Pnma GeS(001) on Fm-3m RbI(100) by r2SCAN+rVV10 with HSE06 band edges → valence-band edge of GeS above that of RbI 1.07 eV, conduction-band edge of GeS above that of RbI -1.85 eV
InSe(0001) (P63/mmc) covered by face-centered cubic Au(111) by r2SCAN+rVV10 → minimum atom–atom distance between film and substrate 2.73 Å, dipole-induced potential shift at the interface 0.69 eV
crystalline Tl/a-ZrO2 interface, interfacial oxygen 2 nm⁻² by r2SCAN (remark: a learned potential made the glass) → vacuum work function of the separated metal slab 4.551 eV, rigid work of separation 2.037 J/m2
hexagonal Si3N4(10-10) covered by orthorhombic Cr3C2(100) by r2SCAN+rVV10 (remark: this method failed a lab check: work of separation) → work of separation W_sep 3.26 J/m2
Ga in place of Si at the interface of NiSi(100) on Si(111), 1.3×10¹⁴ per cm² by r2SCAN (remark: the contact is strongly strained; an idealized interface; this method failed its lab check) → relative energy when substituting for Si in the bulk-like region of Si (main interface site = 0) 0.95 eV, energy at the substitutional site in the sixth Si atomic layer relative to the main interface site 0.73 eV, energy change on moving the impurity from the main interface site to a substitutional site in the third atomic layer of Si 0.38 eV, site energy when replacing a host atom in the second silicon atomic layer, with the main interface site taken as zero 0.00 eV, relative energy when substituting for Si in the first Si atomic layer (main interface site = 0) 0.15 eV, energy for Si-site substitution in the second NiSi atomic layer with respect to the main interfacial site 0.02 eV
cubic AlAs(111)A covered by cubic Ir(111) by r2SCAN+rVV10 (remark: this method failed a lab check: work of separation) → work of separation W_sep 2.36 J/m2
Pd(111) on ZrO2(110) (polar orthorhombic hafnia structure) by r2SCAN+rVV10 with HSE06 band edges → n-type SBH 2.85 eV
TaRh3/diamond(001) interface by r2SCAN with HSE06 band edges (remark: this method failed its lab check) → n-type SBH 4.23 eV, p-type SBH 1.07 eV